DFT results

We ran PET-OMAD-S+D3(BJ) (machine-learned potential) on krypton (Kr) (Im-3m) and found that its structural energy difference ΔE relative to the hcp phase is 24.20 meV per atom.